Simulation summary

At the LAK ΔSCF on r²SCAN geometries level, a Zn atom (with a share of the trapped electrons; neighbours O at 2.02, 2.02 and 2.03 Å; nearest metal In at 2.50 Å; 5.41 Å from the defect) at an O vacancy holding one H (charge -1; as H on metal; the missing O was bonded to 1 In and 3 Zn; nearest metals Zn at 1.7 Å, Zn at 1.9 Å, Zn at 2.6 Å, In at 3.1 Å and Ga at 3.3 Å) in InGaZnO4 in the amorphous state (remark: not checked against measurements; a learned potential made the glass; metals trap two of the electrons, and in HSE06 such forms are almost never as stable as charge +1; without the cell's charged background, about 0.2 eV higher per unit of positive charge) shows a Zn 2p BE shift vs. mean Zn BE of the defect-free film of 0.19 eV.
According to RPA@PBEsol//r²SCAN+rVV10, adsorbed Cl atom on the bare (0001) surface of ruthenium (0.99 adsorbates per nm²) (remark: not checked against measurements) has an adsorption energy E_ads (negative = exothermic) of -3.53 eV.
At the CCSD(T)//ωB97X-D3(BJ) level, gaseous MnMe(CO)2 (name: dicarbonyl(methyl)manganese) (remark: not checked against measurements) shows a first vertical ionization energy of 6.71 eV, a first adiabatic ionization energy of 6.24 eV, a vertical electron affinity of 0.77 eV and an adiabatic EA of 1.35 eV.
According to r²SCAN-D4/SMD//B3LYP-D4 with no outer waters, the aqueous conversion of [CoF3(H2O)3] (octahedral, singlet) to [CoF3(H2O)3] (octahedral, quintet) (remark: not checked against measurements) has a standard Gibbs free energy change at 25 °C of -19.1 kJ/mol.
According to r²SCAN+rVV10, a tetragonal BaTiO3(001) film (space group P4mm) between two short-circuited SrO-terminated SrRuO3(001) electrodes (17-cation-layer film, TiO2 termination, biaxial epitaxial strain of -2.2%, SrRuO3 (cubic perovskite) strained to the film lattice, abrupt monodomain model, polarization pointing from the first layer to the last) (remark: not checked against measurements) has an out-of-plane polar cation–anion displacement in cation layer 13 of 0.16 angstrom, an out-of-plane polar cation–anion displacement in cation layer 14 of 0.14 angstrom, an out-of-plane polar cation–anion displacement in cation layer 15 of 0.16 angstrom, an out-of-plane polar cation–anion displacement in cation layer 16 of 0.14 angstrom and an out-of-plane polar cation–anion displacement in cation layer 17 of 0.12 angstrom.
At the r²SCAN level, magnesia (Fm-3m) (tensile loading in the [110] direction, uniaxial stress state) shows a minimum acoustic wave modulus ρv_min² (15% strain in tension) of 8.8 GPa.
According to ωB97M-V//ωB97X-D3(BJ), gaseous PH(tBu)⁺ (rearranged, cation of: (tert-butyl)hydridophosphorus) has a multiplicity of the electronic ground state of 1.
According to r²SCAN+rVV10, W(CO)6 on fluorinated alpha-Al2O3(0001) with 15.3 bridge-bonded F per nm² (intact molecule, surface coverage 0.73 nm^-2) has a Q_Bader(adsorbate), net of 0.01 e and a VL shift upon adsorption of -0.08 eV.
At the transition-state theory on rev-vdW-DF2//r²SCAN+rVV10 level, MoO2Cl2 adsorbed on a full inhibitor layer of butylamine (bound by BuNH2 → C4H11N*; 1.7 per nm²) on amorphous Si3N4 with 4.3 NH2 and 4.3 NH per nm² (1.16 nm² cell) (remark: not checked against measurements; one patch of a glass that a learned potential made; the slab has a lower form; with estimated vibrations) shows an Arrhenius activation energy for molecular desorption (400 °C) of 1.55 eV, a log10 of the first-order rate constant for molecular desorption in s⁻¹ at 250 °C of 2.0, a log10 of the first-order rate constant for molecular desorption in s⁻¹ at 400 °C of 5.3 and a log10 of the first-order rate constant for molecular desorption in s⁻¹ at 550 °C of 7.4.
At the r²SCAN+rVV10 level, SiMe2Cl2 adsorbed on bare Rh(111) (coverage 1.01 per nm², reacted: split into SiC2H6Cl (on Rh) and Cl (on Rh), 1 Si-Cl bond opened) (remark: this method missed its lab check; other products may be lower) shows a reactive adsorption energy E_ads vs. gas-phase adsorbate (more negative = stronger binding) of -2.33 eV.
At the r²SCAN+rVV10 level, MoO2Cl2 adsorbed on the hydroxylated (010) surface of β-Ga2O3 bearing 5.8 terminal OH/nm² and 5.8 bridging OH/nm² (intact molecule, surface coverage 0.73 nm^-2) shows a surface preparation energy (distortion to the adsorption geometry) of 0.80 eV, an energy cost of distorting the adsorbate from its free geometry to its adsorbed geometry of 1.25 eV, an E_int between the deformed adsorbate and surface of -3.65 eV, a nonlocal dispersion contribution to the adsorption energy of -0.41 eV, a change in zero-point energy upon adsorption of 0.02 eV and a highest harmonic vibrational frequency of the adsorbate of 1019 1/cm.
At the B3LYP-D4/C-PCM level, HF attack on a Sn(OH)2F-OSn(OH)3 cluster representing SnO2 with Sn–O bond rupture in aqueous medium (3 additional explicit H₂O, etchant at 1 mol L⁻¹, path starting with binding of the new group at the metal center) (remark: this method missed its lab check; rough, as its top isn't a saddle; the metal has fewer neighbors than in many solids, so may react far more easily than its film; the metal may hold too few waters; ωB97M-V's barriers on metals are below measured ones; forms with a further bridge, which can be much lower, were left out) shows a Gibbs energy change at 25 °C on going from the structure at the foot of the ωB97M-V barrier to the one at its top of 56.9 kJ/mol.
According to DD-PBE0, substitutional N on the O site in amorphous Ga-Zn-O (Ga:Zn = 1:5) (O site, d(O–Zn) = 1.82, 2.05, 2.12, 2.18 Å in the pristine structure) (remark: a learned potential made the glass; not checked against measurements, and a related check on crystals missed; a single hole may be bound too weakly; one site in one model) has an effective two-electron correlation energy (U_eff) of 0.68 eV.
According to r²SCAN+rVV10, the clean Mo(110) surface after uptake of 10.7 Cl atoms/nm² (0.84 nm² supercell) (remark: this method missed its lab check on level shifts) has a Φ of 5.34 eV and a ΔΦ relative to the unmodified surface of 0.68 eV.
At the rev-vdW-DF2 level, the band of the rock of CH3 bonded to N (mixed with the rock of CH3 bonded to C; rock of CH2 bonded to C and N; the higher in wavenumber of 2 such; 3 modes per cell) at the reacting site after the step O-H* + Hf(NEtMe)4 → O-Hf(NEtMe)3* + HNEtMe on SiO2(101) (α-cristobalite, 4.9 single silanols/nm²) (1.6 nm² surface cell) (remark: not checked against measurements; the product may have lower forms) shows a per-cell infrared absorption intensity for light polarized normal to the surface of 9.5 km/mol.
According to GGA-PBEsol, Lu-substituted wurtzite GaN (16.7% cation-site substitution) (unstressed, disorder represented by a single Ga40Lu8N48 quasirandom cell) (remark: not checked against measurements) has a thickness-extensional coupling factor squared, k_t² of 4.6 %.